First-principles data

With DFT-PBE, we obtain for ordered Sn0.5Ge0.5HfO4 (Cmm2) a mean electron mass of 0.40 electron masses.

With r²SCAN+D4, we obtain for Ga6Se5S (Cm) (remark: doubtful) a mean electron mass of 0.17 electron masses.

With DFT-PBEsol, we obtain for MgGeO3 (C2/m) (+1% (001) biaxial strain) a mean electron mass of 0.34 electron masses.

With GFN1-xTB (tight binding), we obtain for SnSi5Ge6 (Pm) (under uniaxial strain of +1.6% in the [100] direction, other dimensions fixed) (remark: doubtful: the gap is so narrow that the bands may be inverted) a mean electron mass of 0.32 electron masses.

With DFT-r2SCAN, we obtain for B4PN3 (P-43m) a mean electron mass of 0.35 electron masses.

Calculations on Ba2SrSn3O9 (P4/mmm) (on the lattice of Ba2SrTi3O9) with DFT-PBEsol yield a mean electron mass of 0.25 electron masses.

Calculations on ordered SnS1.5Se0.5 (Pm) (+3% (100) biaxial strain) with PBE+D3 yield a mean electron mass of 0.34 electron masses.

Calculations on ordered Sn0.5Si0.5O2 (P21) (+3% (001) biaxial strain) with DFT-PBE yield a mean electron mass of 0.63 electron masses.

With DFT-PBEsol, we obtain for Ca2OI2 (Cmmm) a mean electron mass of 0.61 electron masses.

With DFT (LDA), we obtain for AlB3P4 (P-43m) (+1.5% uniaxial strain parallel to [111]) a mean electron mass of 0.46 electron masses.

Calculations on CaGa2S4 (Cccm) (-0.75% uniaxial strain parallel to [100]) with DFT-PBEsol yield a mean electron mass of 0.46 electron masses.

With DFT-PBEsol, we obtain for Tl3ClBr2 (P-6m2) (+1.2% (0001) biaxial strain) a mean electron mass of 0.28 electron masses.